AlN, point defect $\mathrm{Zn_{Al}}$, charge 0, spin 1/2, about C3v symmetry, nucleus: N with 3 Al at 1.90 Å and 1 Zn at 2.23 Å, with the most spin by DD-PBE0 on HSE06 geometries => isotropic hyperfine parameter A$_{iso}$ of ¹⁴N 17.7 MHz, dipolar hyperfine coupling T of ¹⁴N (A∥ = A$_{iso}$ + 2T) 29.6 MHz, C$_Q$(¹⁴N) 5.36 MHz, ∫(ρ↑ − ρ↓) dV over the atom's Voronoi cell 0.618 electrons